Simulation summary

At the BEEF-vdW level, PtGe3S4Se2Te2 (P1) shows an atomic volume of 24.6 Å^3/atom.